Computed values

When an Y dopant on a Zr site in tetragonal BaSrZrTiO6 (space group I-4, #82) (sublattice concentration 1/4) is calculated with GGA-PBEsol, the lattice parameter along the a axis is 5.737 Å, the cell length c is 8.179 Å, the mean distance between the dopant and its 6 nearest neighbours is 2.200 Å and the volumetric strain based on volume per atom is 1.717 %.
We ran GGA-PBE on a B dopant on a C site in orthorhombic HfTiCSi (space group Pmc21, #26) (sublattice concentration 1/8) and found that its lattice parameter along the a axis is 3.333 Å, its lattice parameter b is 4.827 Å, its cell length c is 6.623 Å, its mean distance between the dopant and its 2 nearest neighbours is 2.086 Å and its volumetric strain based on volume per atom is 0.530 %.